Computed values

crystal; system; theory; remark; result
Si(001) with an overlayer of Si₄O₅N₂; "Si atom (bonded to 2 O at 1.63 Å and 2 N at 1.71 to 1.78 Å; bonded to the added O; 4.1 Å into the amorphous Si4O5N2 from the interface) at a Si dangling bond (backed by two N and one O) with added OH (charge 0; 4.2 Å into the amorphous Si4O5N2 from the interface) in a stack"; HSE06 ΔSCF; "atoms' shifts narrowly missed their lab check; one small model of the interface; the frozen core made Si's shifts 12% too large in test molecules; includes this model's interface dipole"; core-level Si 2p binding-energy shift (relative to the mean line inside the Si without the defect) 3.47 eV
SiO₂ layer on the 4H-SiC(11̄00) surface; "Si atom (bonded to 1 H at 1.74 Å and 3 C at 1.81 to 1.86 Å; bonded to the added H; 1.4 Å into the 4H-SiC from the interface) at interstitial H (charge +1; 2.9 Å into the 4H-SiC from the interface) in a stack"; r2SCAN ΔSCF on HSE06 geometries; "atoms' shifts narrowly missed their lab check; one small model of the interface; a final state kept from drawing electrons into an empty level; the frozen core made Si's shifts 12% too large in test molecules"; core-level Si 2p binding-energy shift (relative to the mean line inside the 4H-SiC without the defect) 1.65 eV
(001) silicon with a nitrided SiO₂ dielectric; "Si atom (bonded to 2 N at 1.73 to 1.75 Å and 2 Si at 2.34 to 2.36 Å; bonded to the added N; 1.2 Å into the Si from the interface) at a regular Si-Si bond with added NH (charge 0; 0.8 Å into the Si from the interface) in a stack"; HSE06 ΔSCF; "atoms' shifts narrowly missed their lab check; one small model of the interface; the frozen core made Si's shifts 12% too large in test molecules"; core-level Si 2p binding-energy shift (relative to the mean line inside the Si without the defect) 1.09 eV
SiO2 on Si0.75Ge0.25(001) strained to Si; "Si atom (bonded to 4 O at 1.61 to 1.63 Å; 5.2 Å from the defect's centre; 1.4 Å into the amorphous SiO2 from the interface) at interstitial H (charge 0; spin moment 1 μB; 0.9 Å into the amorphous SiO2 from the interface) in a stack"; PBEsol ΔSCF on HSE06 geometries; "atoms' shifts narrowly missed their lab check; one small model of the interface; the alloy is an ordered stand-in; the mean of any spin-split line; the frozen core made Si's shifts 12% too large in test molecules"; core-level Si 2p binding-energy shift (relative to the same atom without the defect) -0.04 eV